cesium potassium neptunium chloride (Cs₂KNpCl₆) (#166) / r2SCAN+U / mean atoms-in-molecules (AIM) charge on Cs 0.91 e / mean atoms-in-molecules (AIM) charge on K 0.85 e / mean atoms-in-molecules (AIM) charge on Np 2.09 e / mean atoms-in-molecules (AIM) charge on Cl -0.79 e
lanthanum titanium vanadium oxide (La₂TiVO₆) (#14) / r2SCAN+U / mean atoms-in-molecules (AIM) charge on La 2.13 e / mean atoms-in-molecules (AIM) charge on Ti 2.31 e / mean atoms-in-molecules (AIM) charge on V 1.61 e / mean atoms-in-molecules (AIM) charge on O -1.36 e
intermetallic Hf₃V₄Fe₂ (#2) / r²SCAN / mean atoms-in-molecules (AIM) charge on Hf 1.11 e / mean atoms-in-molecules (AIM) charge on V -0.11 e / mean atoms-in-molecules (AIM) charge on Fe -1.44 e
intermetallic LaRhAl₂ (#63) / r²SCAN / mean atoms-in-molecules (AIM) charge on La 1.36 e / mean atoms-in-molecules (AIM) charge on Rh -3.34 e / mean atoms-in-molecules (AIM) charge on Al 0.99 e
RbGdSiSe₄ (#4) / r2SCAN+rVV10 / mean atoms-in-molecules (AIM) charge on Rb 0.83 e / mean atoms-in-molecules (AIM) charge on Gd 1.89 e / mean atoms-in-molecules (AIM) charge on Si 2.26 e / mean atoms-in-molecules (AIM) charge on Se -1.24 e
intermetallic NiPdAu₂ (#123) / r²SCAN / mean atoms-in-molecules (AIM) charge on Ni 0.43 e / mean atoms-in-molecules (AIM) charge on Pd 0.05 e / mean atoms-in-molecules (AIM) charge on Au -0.24 e
palladium platinum silicide (PdPtSi) (#62) / r²SCAN / mean atoms-in-molecules (AIM) charge on Pd -0.12 e / mean atoms-in-molecules (AIM) charge on Pt -1.21 e / mean atoms-in-molecules (AIM) charge on Si 1.33 e
intermetallic Hf₃Pd₄In (#123) / r²SCAN / mean atoms-in-molecules (AIM) charge on Hf 1.68 e / mean atoms-in-molecules (AIM) charge on Pd -1.32 e / mean atoms-in-molecules (AIM) charge on In 0.25 e
intermetallic BaCd (#221) / r²SCAN / mean atoms-in-molecules (AIM) charge on Ba 1.07 e / mean atoms-in-molecules (AIM) charge on Cd -1.07 e
intermetallic CaAu₇Ga₂Sn₂ (#65) / r²SCAN / mean atoms-in-molecules (AIM) charge on Ca 1.43 e / mean atoms-in-molecules (AIM) charge on Au -0.58 e / mean atoms-in-molecules (AIM) charge on Ga 0.64 e / mean atoms-in-molecules (AIM) charge on Sn 0.67 e
KAg2YBr6 (R3) / r2SCAN+rVV10 / mean atoms-in-molecules (AIM) charge on K 0.85 e / mean atoms-in-molecules (AIM) charge on Ag 0.53 e / mean atoms-in-molecules (AIM) charge on Y 2.10 e / mean atoms-in-molecules (AIM) charge on Br -0.67 e
intermetallic MnPdCuAu (#119) / r²SCAN / mean atoms-in-molecules (AIM) charge on Mn 0.97 e / mean atoms-in-molecules (AIM) charge on Pd -0.42 e / mean atoms-in-molecules (AIM) charge on Cu 0.15 e / mean atoms-in-molecules (AIM) charge on Au -0.70 e
zirconium nickel rhodium boride (Zr₂Ni₂Rh₄B) (#139) / r²SCAN / mean atoms-in-molecules (AIM) charge on Zr 1.77 e / mean atoms-in-molecules (AIM) charge on Ni -0.26 e / mean atoms-in-molecules (AIM) charge on Rh -0.76 e / mean atoms-in-molecules (AIM) charge on B 0.03 e
Au3Se5 (P1) / r2SCAN+rVV10 / mean atoms-in-molecules (AIM) charge on Au 0.11 e / mean atoms-in-molecules (AIM) charge on Se -0.07 e
yttrium fluorosulfide (YSF) (#62) / r²SCAN / mean atoms-in-molecules (AIM) charge on Y 2.20 e / mean atoms-in-molecules (AIM) charge on S -1.37 e / mean atoms-in-molecules (AIM) charge on F -0.83 e
sodium strontium osmium oxide (Na₂SrOsO₆) (#14) / r²SCAN / mean atoms-in-molecules (AIM) charge on Na 0.89 e / mean atoms-in-molecules (AIM) charge on Sr 1.65 e / mean atoms-in-molecules (AIM) charge on Os 3.02 e / mean atoms-in-molecules (AIM) charge on O -1.08 e